First-principles data

formula  symmetry  system  theory  magnetic moment [μB per atom]
Hf4Zr2TiCrN4  Imm2  -  HSE06  0.19
Sc$_{2}$RuCo$_{3}$  R$\bar{3}$m  -  PBEsol+SOC  0.37
PtNO$_{2}$F$_{6}$  Cmmm  at p = 1.5 GPa  rVV10  0.10
MnGa$_{4}$  Im$\bar{3}$m  under biaxial strain of -1% in the (001) plane  r2SCAN  0.00
MoCuNi$_{2}$  I4/mmm  at the lattice parameters of MoPtNi$_{2}$  PBEsol  0.00
YCrO3 (yttrium chromium oxide)  R-3c  keeping the LaCrO3 lattice  SCAN+rVV10  0.60
CrCuTe$_{4}$  P2/m  under biaxial strain of -3% in the (100) plane  r2SCAN+rVV10  0.45
Li$_{3}$CoO$_{4}$  Cmmm  at the lattice parameters of Li$_{3}$IrO$_{4}$  LAK  0.25
Ti$_{2}$Co  I4/mmm  -  N12  0.08
Co$_{7}$Cu  Fm$\bar{3}$m  -  PBEsol+SOC  1.40
Fe$_{3}$Ga  Immm  [010] axis strained uniaxially by +2%  LDA  1.29
ZrTaMn$_{2}$  Cmmm  -  optB86b-vdW  0.09